DFT results

optB86b-vdW on r²SCAN geometries run on zirconium carbide (space group Fm-3m), palladium impurity atoms dissolved, element-rich limits at μi = μi(pure element) or where a vacancy formation energy reaches zero, other compounds neglected (remark: the same calculation in r2SCAN missed its lab check; this route is in doubt) finished: activation energy for Zr-vacancy-mediated diffusion at equilibrium under Zr-rich conditions, referenced to the most stable site = 11.83 eV, equilibrium activation energy Q for diffusion via Zr vacancies in the C-rich limit, measured from its lowest-energy site = 8.35 eV